At the HSE06 level, Cl_S (site 2 of 6) in Cd4Mg3S6Se (Cm) (1 of 12 replaced) shows a calculated widest gap near the Fermi level of 2.261 eV and a calculated gap between filled and empty levels of 0.000 eV. According to HSE06+D3(BJ), V_B^{0} (site 1 of 5) in Al3B5N5P3 (Cm) (periodic cell with 32 atoms) (remark: doubtful: the cell, or its vacuum, may be too small for this result) has a calculated widest gap near the Fermi level of 1.779 eV, a net spin moment of the cell of 0.500 μB and a largest spin moment on one atom of 0.094 μB. At the GW (G₀W₀@r2SCAN) level, H_O (site 1 of 8) in Al10MgO16 (R3m) (1 of 16 replaced) shows a calculated widest gap near the Fermi level of 3.298 eV and a calculated gap between filled and empty levels of 2.281 eV. At the M06-SX level, S substituting for O (10-fold site) in SrUO4 (R-3m) (2.08% S) shows a calculated widest gap near the Fermi level of 3.591 eV and a calculated gap between filled and empty levels of 3.591 eV. According to vdW-DF2, Al6Ge5 (R-3c) has a calculated widest gap near the Fermi level of 0.540 eV and a calculated gap between filled and empty levels of 0.540 eV. Experiment gives undoped Mg2SiO4 (forsterite, Pnma) a band gap of 8.8 eV. According to HSE06, Ti_Si in magnesium orthosilicate (Mg2SiO4) (Cmc21) (1 of 10 replaced) has a calculated widest gap near the Fermi level of 4.596 eV and a calculated gap between filled and empty levels of 4.596 eV. At the GGA-PBEsol level, Hf_Ti in a sheet of TiS2I2 (1 of 8 replaced) shows a calculated widest gap near the Fermi level of 0.800 eV and a calculated gap between filled and empty levels of 0.800 eV. At the HISS level, ordered In0.75Al0.25P0.75Sb0.25 (Pm) shows a calculated widest gap near the Fermi level of 0.836 eV and a calculated gap between filled and empty levels of 0.836 eV. Experiment gives undoped Al2O3 (phase not stated) a band gap of 8.8 eV (direct). At the HSE06 level, Pb substituting for Al in Al2O3 (Pbcn) (1 in 16) shows a calculated widest gap near the Fermi level of 2.825 eV, a calculated gap between filled and empty levels of 1.058 eV, a net spin moment of the cell of 1 μB and a largest spin moment on one atom of 0.349 μB. According to r2SCANh, Y2Sc3InN6 (Pmm2) has a calculated widest gap near the Fermi level of 1.500 eV and a calculated gap between filled and empty levels of 1.500 eV. At the r2SCAN+D3(BJ)-ATM level, Ti2LaKO6 (C2/m) shows a calculated widest gap near the Fermi level of 3.983 eV and a calculated gap between filled and empty levels of 3.983 eV. According to HSEsol, a sheet of AsSeCl has a calculated widest gap near the Fermi level of 1.879 eV and a calculated gap between filled and empty levels of 1.879 eV. At the HSE06 level, V_Cs^{0} in RhCsSe2 (P-3m1) (periodic cell with 36 atoms) shows a calculated widest gap near the Fermi level of 1.757 eV, a calculated gap between filled and empty levels of 0.000 eV and a largest spin moment on one atom of 0.044 μB. At the HSE06 level, a neutral Zn vacancy in Cs2K2ZnSb2 (R-3m) (28-atom cell) shows a calculated widest gap near the Fermi level of 1.091 eV and a calculated gap between filled and empty levels of 1.091 eV. According to HSE06, Zn3HgCd2Se6 (P3m1) has a calculated widest gap near the Fermi level of 1.130 eV and a calculated gap between filled and empty levels of 1.130 eV. According to HSE06, V_Br^{0} (3-fold site) in ordered Cs0.6Li0.4Br (Imm2) (periodic cell with 30 atoms) has a calculated widest gap near the Fermi level of 3.604 eV, a calculated gap between filled and empty levels of 0.850 eV, a net spin moment of the cell of 1 μB and a largest spin moment on one atom of 0.054 μB.